{"compound": "bare AlN (10-10) substrate", "system": "surface Al atom (bonded to 3 N; 0.2 Å below the surface's top heavy atom; one of 6 alike)", "method": "r2SCAN ΔSCF on r2SCAN+rVV10 geometries", "remark": "its lab check passed, but had no case like this", "Al 2p3/2 CLS relative to the substrate component [eV]": 0.77, "ΔBE_initial(Al 2p3/2) vs. substrate peak [eV]": 0.62, "Al 2p3/2 final-state shift vs. the substrate line [eV]": 0.15}
{"compound": "bare RuAl(110)", "system": "surface Al atom (bonded to 6 Ru and Al, and to O of the adsorbate; 0.1 Å above the adsorbate-free surface's top heavy atom; one of 2 alike) beside intact adsorbed Si(OEt)4, coverage 1.00 per nm²", "method": "RPBE ΔSCF on r2SCAN+rVV10 geometries", "remark": "its lab check passed, but had no case like this; at best metastable, as a reacted form is lower", "Al 2p3/2 CLS relative to the substrate component [eV]": 0.57}
{"compound": "bare α-Al2O3(0001)", "system": "surface Al atom (bonded to 6 O; 0.7 Å below the adsorbate-free surface's top heavy atom) beside reacted SiH3Cl (split into SiH3 (on O) and Cl (on Al)), coverage 0.73 per nm²", "method": "HSE06 ΔSCF on r2SCAN+rVV10 geometries", "remark": "its lab check passed, but had no case like this; other products may be lower", "Al 2p3/2 CLS relative to the substrate component [eV]": 0.07}
{"compound": "bare NiAl(110)", "system": "surface Al atom (bonded to 6 Ni and 2 Al, and to O of the adsorbate; 0.2 Å above the adsorbate-free surface's top heavy atom) beside intact adsorbed MeOH, coverage 1.08 per nm²", "method": "r2SCAN ΔSCF on r2SCAN+rVV10 geometries", "remark": "its lab check passed, but had no case like this", "Al 2p3/2 CLS relative to the substrate component [eV]": 0.41, "ΔBE_initial(Al 2p3/2) vs. substrate peak [eV]": 0.51, "Al 2p3/2 final-state shift vs. the substrate line [eV]": -0.10}
{"compound": "β-Si3N4(0001) with 6.0 F and 6.0 NH per nm²", "system": "Al atom (in C2H6Al; bonded to 2 C, and to F of the surface) of reacted AlMe3 (split into C2H6AlF (with F from the slab, with no bond to the surface) and CH3 (on Si)), coverage 0.67 per nm²", "method": "HSE06 ΔSCF on r2SCAN+rVV10 geometries", "remark": "not checked against measurements; other products may be lower", "Al 2p3/2 chemical shift referenced to Al bonded to 3 C in trimethylaluminum (TMA) vapor [eV]": 0.48}
{"compound": "Si(100)-2×1 surface saturated with H–Si–Si–OH dimers, all oriented the same way within a row", "system": "Al atom (in AlCl; bonded to Cl, and to 2 O of the surface) of the adsorbed product of the step O-H* + O-AlCl2* → (O)2AlCl* + HCl (earlier: AlCl3 monomer binds at O-H and loses Cl as HCl), adsorbed at an areal density of 0.85/nm²", "method": "r2SCAN ΔSCF on r2SCAN+rVV10 geometries", "remark": "not checked against measurements; the product may have lower forms", "XPS chemical shift of Al 2p3/2 vs. Al bonded to 3 Cl in AlCl3(g) [eV]": -2.77, "Al 2p3/2 CLS in the initial-state approximation, relative to Al bonded to 3 Cl in an isolated AlCl3 molecule [eV]": -1.32, "Al 2p3/2 BE shift due to final-state effects, referenced to Al with 3 bonded Cl neighbors in AlCl3 vapor [eV]": -1.45}
{"compound": "clean C54-TiSi2(001) slab", "system": "Al atom (in C2H6AlCl; bonded to 2 C and Cl, and to 2 Si and 2 Ti of the surface) of reacted AlMe2Cl (inserted into a surface bond), adsorbed at an areal density of 0.64/nm²", "method": "PBEsol ΔSCF on r2SCAN+rVV10 geometries", "remark": "not checked against measurements; the thin slab distorts; the surface is metastable, as it has a lower form; other products may be lower", "Al 2p3/2 XPS chemical shift vs. gas-phase Al(CH3)2Cl (its Al bonded to 2 C and Cl), corrected by adding the work function of the surface without the adsorbate [eV]": -2.91}
{"compound": "α-cristobalite SiO2 (101) with silanol number α_OH = 4.9 nm⁻² (single silanols)", "system": "Al atom (bonded to 3 O, and to O of the surface) of intact adsorbed Al(OMe)3, adsorbed at an areal density of 0.61/nm²", "method": "HSE06 ΔSCF on r2SCAN+rVV10 geometries", "remark": "not checked against measurements", "core-level Al 2p3/2 binding-energy shift (relative to Al bonded to 3 O in gaseous Al(OMe)3) [eV]": -0.62}
{"compound": "bare Ru(0001)", "system": "Al atom (bonded to O and 2 C, and to 3 Ru of the surface) of intact adsorbed AlMe2(OiPr), coverage 0.99 per nm²", "method": "r2SCAN ΔSCF on r2SCAN+rVV10 geometries", "remark": "not checked against measurements; at best metastable, as a reacted form is lower", "core-level Al 2p3/2 binding-energy shift (relative to Al bonded to O and 2 C in gaseous AlMe2(OiPr), after adding the adsorbate-free surface's work function) [eV]": -1.54, "initial-state part of the Al 2p3/2 shift (relative to Al bonded to O and 2 C in gaseous AlMe2(OiPr), after adding the adsorbate-free surface's work function) [eV]": 1.35, "final-state (screening) part of the Al 2p3/2 shift (relative to Al bonded to O and 2 C in gaseous AlMe2(OiPr), after adding the adsorbate-free surface's work function) [eV]": -2.89}